According to CCSD(T)//ωB97X-D3(BJ), the gas-phase dissociative electron attachment e⁻ + ZrH(NHMe)3 → Zr(NHMe)3⁻ + H (remark: not checked against measurements) has an Eth (thermochemical, 0 K) of 2.88 eV. According to ωB97M-V//ωB97X-D3(BJ), the electron-induced ion-pair dissociation of gaseous AsCl2(NiPr2) into the AsCl2⁻ anion and a rearranged NiPr2⁺ cation (remark: not checked against measurements; a ground state's spin is unsure) has an Eth (thermochemical, 0 K) of 5.37 eV. At the PBE0-D3(BJ)//ωB97X-D3(BJ) level, the gas-phase dissociative ionization e⁻ + Zr(SiH3)(NMe2)3 → Zr(NMe2)3⁺ + SiH3 + 2 e⁻ (remark: not checked against measurements) shows an Eth (thermochemical, 0 K) of 7.97 eV. At the CCSD(T)//ωB97X-D3(BJ) level, the gas-phase ion-pair formation e⁻ + YCl3(NHMe2) → YCl3⁻ + HNMe2⁺ + e⁻ (remark: not checked against measurements) shows an Eth (thermochemical, 0 K) of 8.50 eV. At the PBE0-D3(BJ)//ωB97X-D3(BJ) level, the gas-phase dissociative ionization e⁻ + MnCp(CO)(NH3) → MnCp(CO)⁺ + NH3 + 2 e⁻ (remark: not checked against measurements; a ground state's spin is unsure) shows an Eth (thermochemical, 0 K) of 6.64 eV. According to CCSD(T)//ωB97X-D3(BJ), the gas-phase ion-pair formation e⁻ + Sc(NHMe)3 → Sc(NHMe)2⁺ + NHMe⁻ + e⁻ (remark: not checked against measurements) has an Eth (thermochemical, 0 K) of 9.25 eV. According to ωB97M-V//ωB97X-D3(BJ), the gas-phase dissociative electron attachment e⁻ + CrO2(OH)(OiPr) → CrO(OH)(OiPr)⁻ + O (remark: not checked against measurements; the double hybrid and the other functionals disagree) has an Eth (thermochemical, 0 K) of 2.16 eV. According to B2GP-PLYP-D3(BJ)//ωB97X-D3(BJ), the gas-phase dissociative electron attachment e⁻ + ScH(NMe2)2 → Sc(NMe2)2⁻ + H (remark: not checked against measurements) has an Eth (thermochemical, 0 K) of 2.56 eV.